Computed values

Task: estimate the HSE06-D3//r2SCAN+rVV10 result for ZnEt2 adsorbed on fluorinated anatase TiO2(001), with 4.7 terminal F per nm² (0.78 intact molecules per nm²) (remark: not checked against measurements; the real surface's reconstruction is left out).
Answer: electronic adsorption energy ΔE_ads, exothermic negative -0.70 eV

Q: What does optB86b-vdW on r2SCAN geometries give for a magnesium interstitial in columbium carbide in Fm-3m (remark: not checked against measurements)?
A: The dissolution energy of Mg, referenced to bulk Mg is 8.49 eV.

Q: What does r2SCAN+rVV10 give for the etch reaction PdCl2(s) + en(g) → PdCl2(en)(g) (en = ethylenediamine) of bulk solid phase of PdCl2 in Pnnm?
A: The energy change of the overall reaction per etched atom is -0.20 eV.

Q: What does DFT (r2SCAN) give for an In atom (with a share of the trapped electrons; neighbours O at 2.17, 2.17, 2.18 and 2.34 Å; nearest metal In at 2.80 Å; 4.26 Å from the defect) at an O vacancy holding one H (charge -1; as H on metal; the missing O was bonded to 3 In and 1 Ga; nearest metals Ga at 2.0 Å, In at 2.3 Å, In at 2.3 Å, In at 2.4 Å and Ga at 2.8 Å) in amorphous 2:3:1 indium-gallium-zinc oxide (remark: not checked against measurements; a learned potential made the glass; it may ionize in a larger cell; metals trap two of the electrons, and in HSE06 such forms are almost never as stable as charge +1; includes a lasting rearrangement of the glass; without the cell's charged background, about 0.2 eV higher per unit of positive charge; with the core hole its sign may differ)?
A: The initial-state ΔBE(In 1s) vs. the In mean in the defect-free film is -0.07 eV and the In 1s binding energy shift in the initial-state approximation, relative to the same atom without the defect is -0.27 eV.

Q: What does DFT (r2SCAN) give for a cadmium interstitial in Ta4N3 in I4/mmm (defect rock salt, vacancies ordered) (remark: not checked against measurements; the ideal crystal is unstable in this method)?
A: The dissolution energy of Cd, referenced to bulk Cd is 8.42 eV.

Q: What does r2SCAN+rVV10 on rev-vdW-DF2 geometries give for an ordered monolayer of the carboxylic acid C7HF5O2 (R-COOH → RCOO* + H*, R = pentafluorophenyl, H* on a surface anion) on pristine GaN(10-10) (surface density 2.43 molecules per nm², 2 in each cell) (remark: not checked against measurements)?
A: The per-molecule reaction energy ΔEr (from the uncoated surface and gaseous reactant, ΔEr < 0 favorable) is -4.17 eV.

Task: estimate the r2SCAN+rVV10 result for Ruddlesden-Popper-type Sr4Ti3O10 ((001) film clamped to the lattice of LaNiO3, space group Cmce) (remark: not checked against measurements; the Ruddlesden-Popper cell can't hold tilts that may lower it).
Answer: energy of the strained cell relative to the stress-free cell 219.8 meV per formula unit, average in-plane normal stress (positive in tension) -7.4 GPa and applied biaxial strain (positive for tension) -2.25 %

Q: What does DFT (r2SCAN) give for an O atom (bonded to 2 Ga and 1 Zn; 2.61 Å from the defect) at interstitial H (charge -1; as H on metal; nearest metals Ga at 1.6 Å, Zn at 1.9 Å, Ga at 3.0 Å, Ga at 3.2 Å and Ga at 3.2 Å) in amorphous Ga-Zn oxide (Ga:Zn = 5:1) (remark: not checked against measurements; a learned potential made the glass; usually not the lowest form at this charge; without the cell's charged background, about 0.2 eV higher per unit of positive charge; with the core hole its sign may differ)?
A: The initial-state ΔBE(O 1s) vs. the O mean in the defect-free film is -0.28 eV and the O 1s binding energy shift in the initial-state approximation, relative to the same atom without the defect is -0.33 eV.

Q: What does PW6B95-D3(BJ)//ωB97X-D3(BJ) give for the gas-phase abstraction Mo(PhMe)2 + CH3 → Mo(cyclo[C(CH2)CHCHCHCHCH])(PhMe) + CH4 (remark: the same calculation in ωB97M-V missed its lab check on transition metals' reaction enthalpies)?
A: The 298 K reaction enthalpy is -68.1 kJ mol⁻¹.

Q: What does binary-encounter-Bethe (BEB) theory on Hartree-Fock orbitals with an ωB97M-V threshold give for gaseous SbF4 (name: antimony tetrafluoride) (remark: this method missed its lab check)?
A: The peak total electron-impact ionisation cross-section is 6.65 Å².

Q: What does r2SCAN ΔSCF give for a Ga atom (with a share of the trapped electrons; neighbours O at 1.93, 1.94, 2.02 and 2.04 Å; nearest metal In at 2.80 Å; 3.29 Å from the defect) at interstitial H (charge -1; as a hydroxyl; nearest metals Ga at 2.5 Å, In at 2.7 Å, In at 2.8 Å, In at 3.0 Å and In at 3.1 Å) in amorphous In-Ga oxide (In:Ga = 2:1) (remark: not checked against measurements; a learned potential made the glass; it may ionize in a larger cell; metals trap two of the electrons, and in HSE06 such forms are almost never as stable as charge +1; includes a lasting rearrangement of the glass; without the cell's charged background, about 0.2 eV higher per unit of positive charge)?
A: The Ga 2p binding energy relative to the average for gallium in the defect-free film is -0.57 eV.

Task: estimate the DFT (r2SCAN) result for Ge on Zr's site next to interstitial O in monoclinic ZrO2 in P21/c (charge +2, at a 3-fold site of O, C1 symmetry, atom: the defect's O with the longer distance to its nearest O, with 1 O and 3 Zr as neighbours).
Answer: largest principal self-force constant with all other atoms frozen 22.9 eV/Å², on-site force constant along the intermediate principal axis (all other atoms fixed) 12.6 eV/Å² and smallest eigenvalue of the on-site force-constant matrix with all other atoms held fixed 5.07 eV/Å²